Calculated properties

formula, symmetry, system, functional, remark, result, measured
Nb₂NAsO, P2/m, -, PBEsol, -, density of states within about 0.2 eV of the Fermi level 0.537 states/eV per atom, -
Ni, I4/mmm, 8 GPa, r2SCAN, -, density of states within about 0.2 eV of the Fermi level 1.014 states/eV per atom; mean Fermi velocity 4.189 10⁵ m/s; spin polarisation near the Fermi level -71.77 %; largest spin moment on one atom 0.631 μB, "Ni (fcc, Fm-3m) at ambient pressure: ordered moment = 0.6 μB (for Ni, 0 K, neutron diffraction)"
alpha-Sn, -, -, r2SCAN, -, density of states within about 0.2 eV of the Fermi level 0.027 states/eV per atom, -
CdHgTe₂, P4/mmm, -, PBEsol, -, density of states within about 0.2 eV of the Fermi level 0.468 states/eV per atom; mean Fermi velocity 7.051 10⁵ m/s, -
CoPt₂Si₆, P3̄m1, -, RPBE, -, density of states within about 0.2 eV of the Fermi level 0.178 states/eV per atom, -
WMoP₂As₂, Cm, uniaxially strained by +2% along [001], PBE, -, density of states within about 0.2 eV of the Fermi level 0.189 states/eV per atom, -
CdAuAlO4, R3m, -, PBE, -, density of states within about 0.2 eV of the Fermi level 0.300 states/eV per atom, -
InSbSe₃, -, freestanding sheet, PBEsol, -, density of states within about 0.2 eV of the Fermi level 0.251 states/eV per atom, -
CoNbO₄, Cmmm, 10 GPa, WC, -, density of states within about 0.2 eV of the Fermi level 0.324 states/eV per atom, -
ScNbSn₄, F222, "(010) biaxial strain, ε = +1%", PBE, -, "density of states within about 0.2 eV of the Fermi level 0.461 states/eV per atom; energy relative to the unstrained cell 3.098 meV/atom; mean in-plane stress, positive in tension 2.215 GPa", -
ZrWTi₂C₄, R3̄m, "(0001) biaxial strain, ε = +1.5%", r2SCAN, -, "density of states within about 0.2 eV of the Fermi level 0.265 states/eV per atom; energy relative to the unstrained cell 8.424 meV/atom; mean in-plane stress, positive in tension 8.364 GPa", -
C15 ZrV2, Fd-3m, -, PBEsol, -, density of states within about 0.2 eV of the Fermi level 1.854 states/eV per atom, -
MnFePdNi₅, Amm2, "(001) biaxial strain, ε = +3%", PBE, -, "density of states within about 0.2 eV of the Fermi level 0.736 states/eV per atom; spin polarisation near the Fermi level -48.30 %; largest spin moment on one atom 3.497 μB; energy relative to the unstrained cell 13.72 meV/atom; mean in-plane stress, positive in tension 5.698 GPa", -
β-NiAs₂, -, "(001) biaxial strain, ε = +1.6%", PBEsol, -, "density of states within about 0.2 eV of the Fermi level 0.417 states/eV per atom; energy relative to the unstrained cell 4.615 meV/atom; mean in-plane stress, positive in tension 2.768 GPa", -
FeAlNAs, P3m1, -, r2SCAN, not the ground state, density of states within about 0.2 eV of the Fermi level 0.482 states/eV per atom; mean Fermi velocity 4.109 10⁵ m/s; spin polarisation near the Fermi level -54.71 %; largest spin moment on one atom 3.641 μB, -
HfSi₃C₂Ge₂, P3m1, 12 GPa, PBEsol, -, density of states within about 0.2 eV of the Fermi level 0.418 states/eV per atom, -
TiTa₂NbN₄, P2/m, -, rSCAN, -, density of states within about 0.2 eV of the Fermi level 0.427 states/eV per atom, -
SrCo₂As₂, I4/mmm, -, PBEsol, -, density of states within about 0.2 eV of the Fermi level 0.715 states/eV per atom; spin polarisation near the Fermi level 28.90 %; largest spin moment on one atom 0.432 μB, -
RuCo₂Si₆, P3̄m1, -, PBEsol, -, density of states within about 0.2 eV of the Fermi level 0.351 states/eV per atom; shear modulus (Hill average) 58.59 GPa; Young's modulus (Hill average) 159.4 GPa; elastic constant C11 262.0 GPa; elastic constant C12 155.0 GPa; elastic constant C13 146.1 GPa, -
ThRh2, P63/mmc, at 1.5 GPa, PBEsol, -, density of states within about 0.2 eV of the Fermi level 0.259 states/eV per atom, -
CoPt₂NiSi₄, Pm, uniaxially strained by -3% along [001], PBE, -, "density of states within about 0.2 eV of the Fermi level 0.273 states/eV per atom; energy relative to the unstrained cell 7.927 meV/atom; uniaxial stress, positive in tension -6.020 GPa", -
ZrS, P6₃/mmc, -, LDA (VWN), doubtful, density of states within about 0.2 eV of the Fermi level 0.364 states/eV per atom; mean Fermi velocity 4.416 10⁵ m/s, -
AlVO₃, Pm3̄m, -, vdW-DF, -, density of states within about 0.2 eV of the Fermi level 0.586 states/eV per atom; spin polarisation near the Fermi level 100 %; largest spin moment on one atom 2.410 μB, -
PbTiTe₃, Amm2, -, LDA, doubtful, density of states within about 0.2 eV of the Fermi level 0.461 states/eV per atom, -